DFT results

formula  symmetry  theory  remark  E_f [eV atom⁻¹]
NbCuKN2  P-4m2  DFT (PBE)  doubtful: it includes the strain energy of another functional's geometry  -0.26
AgLuAs4O12  P-1  vdW-DF-C09  doubtful: it includes the strain energy of another functional's geometry  -1.35